Calculated properties

Crystal & Symmetry & System & Method & Remark & Result \\
\hline
triclinic Cr₇(PO₄)₆ & No. 2 & - & r2SCAN+U & - & formation enthalpy -2.41 eV atom⁻¹ \\
tetragonal Al₂GeTe & No. 122 & (110) surface plane & r2SCAN+rVV10 & - & ionization potential 5.05 eV \\
wolframite-type InVO₄ & No. 13 & - & r²SCAN & - & total (electronic + ionic) dielectric constant 29.7 \\
wurtzite-derived Zn₃WN₄ & - & - & Meep, on r2SCAN with the gap of HSE06 & - & wire grid polarizer contrast ratio at 193 nm 36.6 dB; TM transmittance of the wire-grid polarizer at 193 nm 21 % \\
In2SbP & I-42d & - & AMSET without the carriers' screening of phonons (r2SCAN's bands fitted to HSE06's, with spin-orbit coupling) & - & Seebeck coefficient calculated with AMSET at 600 K and an electron concentration of 10¹⁹ cm⁻³ -79 uV/K; Fröhlich scattering rate for electrons in the pristine material at 600 K 12.7 per ps; POP share of the total electron scattering rate at 600 K (pure crystal) 92 % \\
Ba2La3Ti3NbO15 & P3c1 & - & r²SCAN & - & computed band-gap energy 3.27 eV \\
tetragonal lanthanum tin oxide (La₂SnO) & No. 129 & - & r2SCAN+rVV10 & - & magnetic moment per atom 0.00 Bohr magnetons per atom \\
orthorhombic gold vanadium sulfide (AuV₂S₄) & No. 44 & - & r²SCAN & - & highest magnetic moment on any atom 1.03 Bohr magnetons; volume magnetization μ_0M 0.00 T; magnetic energy difference ΔE = E_other − E_FM (lowest-energy other order) -50 meV per magnetic atom \\
Sr2Bi4Ti5O18 & Aea2 & (151) surface & r²SCAN & - & surface energy 1.08 J m⁻² \\
Ba6AgO2 & C2/c & - & r²SCAN & without scattering by electrons; metallic, and in good metals electrons carry most of the heat; the lattice part leaves out scattering by electrons, so may be too high & aa component of the lattice thermal conductivity tensor at 300 K (BTE with r2SCAN force constants) 0.49 W m-1 K-1; r2SCAN lattice thermal conductivity κ_L in the b direction at 300 K from the phonon Boltzmann equation 0.45 W m-1 K-1; c-axis lattice thermal conductivity at 300 K from the Boltzmann transport equation with r2SCAN 0.52 W m-1 K-1; isotope-pure κ_ph at T = 300 K, averaged over directions (BTE, r2SCAN) 0.50 W m-1 K-1; r2SCAN Boltzmann-transport lattice thermal conductivity κ_l along the best-conducting direction at 300 K 0.56 W m-1 K-1 \\
cubic Mg₂Ge & - & temperature: 300, grain: 50, mass of: Ge, mass: 300.0 & Boltzmann equation in r2SCAN, with Ge's mass set to 300 & - & average lattice thermal conductivity at 300 K for a grain size of 50 nm (BTE, r2SCAN, atomic mass of one element modified) 4.13 W m-1 K-1 \\
orthorhombic Sb₂Te₃ & No. 62 & - & r2SCAN with the gap of HSE06, with independent particles & - & largest principal static electronic refractive index n(0) 6.00; WDD single-effective-oscillator energy E_o 1.8 eV \\
trigonal magnesium zinc phosphide (Mg₂ZnP₂) & No. 156 & (112̄0) surface plane & r2SCAN+rVV10 & - & surface energy 1.02 J m⁻² \\
cubic ordered In₀.₁₂₅Ga₀.₈₇₅As & No. 216 & - & r²SCAN & - & incompressibility 70 GPa \\
AgCdGaTe3 & Cc & (110) surface & r2SCAN+rVV10 & - & surface energy 0.43 J m⁻² \\
tetragonal intermetallic Mn₃Co₄Al & No. 139 & (213) surface plane & r²SCAN & - & surface energy 2.49 J m⁻² \\